First-principles data

LDA gives orthorhombic MgCdZn2O4 [Pmm2, No. 25] a calculated electronic band gap of 0.71 eV.

PBE0-1/3 gives rhombohedral Bi3SbTe6 [R-3m, No. 166] (at 4 GPa) a calculated electronic band gap of 1.27 eV.

HSE06 gives monoclinic In2Al3Ga3P6Sb2 [Cm, No. 8] a calculated electronic band gap of 0.60 eV.

PBEsol predicts that cubic Co3PtAl4 [Im-3m, No. 229] has a calculated electronic band gap of 0.00 eV.

RS-DDH predicts that cubic RbPbRhF6 [F-43m, No. 216] has a calculated electronic band gap of 5.45 eV.

PBEsol gives orthorhombic Eu2CuAu3Sn4 [C222, No. 21] (with the lattice vectors of Eu2CuAu3Ge4) a calculated electronic band gap of 0.00 eV.

DD-RSH-CAM predicts that hexagonal OsO2F4 [P61, No. 169] (ε_biax = +0.5% in the (0001) plane) has a calculated electronic band gap of 6.09 eV.

PBEsol predicts that orthorhombic AgCu2AsS4 [Pmn21, No. 31] (remark: doubtful: the gap is so narrow that the bands may be crossed or inverted) has a calculated electronic band gap of 0.06 eV.

PBEsol gives rhombohedral Pt3Cu2 [R-3m, No. 166] (at 5 GPa) a calculated electronic band gap of 0.00 eV.

LDA predicts that orthorhombic BaPdBi2 [Cmcm, No. 63] has a calculated electronic band gap of 0.00 eV.

HSE06 gives Gd2TaNbO8 [P2] a calculated electronic band gap of 5.10 eV.

DSH predicts that monoclinic MgSn2O3 [C2/m, No. 12] (ε_biax = -3% in the (001) plane) has a calculated electronic band gap of 2.43 eV.

B3PW91 predicts that monoclinic CCl3F3Ge [C2/m, No. 12] (with the lattice vectors of CCl3F3Si) has a calculated electronic band gap of 6.55 eV.

PBEsol predicts that orthorhombic MnCoNi14 [Amm2, No. 38] (-3.6% [010] uniaxial strain) has a calculated electronic band gap of 0.00 eV.

HSE06+D3 predicts that monoclinic GeF4 [C2/c, No. 15] has a calculated electronic band gap of 8.31 eV.

HSE06 predicts that monoclinic CePd2Al3In5 [Cm, No. 8] has a calculated electronic band gap of 0.00 eV.